First-principles data

* B on Si's site near the interface of SiO2 on Si(001) (model 2), 8.0 angstroms inside the silicon from interface 1: r2SCAN meta-GGA (remark: one site in one model; shallow levels aren't counted) thermodynamically stable charge state across the entire band gap of Si -1 e
* Ge replacing Si near the interface of Si₄O₅N₂ on Si(001), interface 2, depth 1.4 Å into a-Si₄O₅N₂, CN(N) = 1, CN(O) = 3: HISS (remark: one site in one model; shallow levels aren't counted) thermodynamically stable charge state across the entire band gap of Si 0.00 e
* a Si dangling bond (backed by three Si) with added Cl near the interface of HfSiO4 on Si(001), 0.7 Å into the Si from interface 1, the upper (001) face of Si against HfSiO4: HISS (remark: one site in one model; shallow levels aren't counted; a lower structure may be missing) thermodynamically stable charge state across the entire band gap of Si 0.00 e
* O vacancy near an interface of the Hf₀.₅Zr₀.₅O₂/SiO₂/Si(001) stack, 0.2 Å into the Si from interface 4, the lower (001) face of Si against SiO2, at a site bonded to 2 Si: r2SCAN meta-GGA (remark: one site in one model; shallow levels aren't counted) thermodynamically stable charge state across the entire band gap of Si 0.00 e
* near-interfacial nitrogen vacancy in the Si₂N₂O/Si(001) system, 2.4 Å deep in the a-Si₂N₂O layer measured from interface 1, bonded to 3 Si: HSE06 hybrid DFT (remark: one site in one model; shallow levels aren't counted; the defect moves or rebonds away from this site) thermodynamically stable charge state across the entire band gap of Si 1 e
* interstitial H near the interfaces of ZrO₂ on an interfacial SiO₂ layer on Si(001), 4.9 Angstrom into the amorphous ZrO₂ layer from interface 2, the first SiO₂–ZrO₂ interface, bonded to 1 O at charge +1, to 3 Zr at charge -1: TASK (remark: one site in one model; shallow levels aren't counted) thermodynamically stable charge state across the entire band gap of Si -1 e
* B replacing Si near the interface of Si₃N₄ on Si(001), 9.3 angstroms inside the silicon from interface 1: r2SCAN meta-GGA (remark: one site in one model; shallow levels aren't counted) thermodynamically stable charge state across the entire band gap of Si -1 e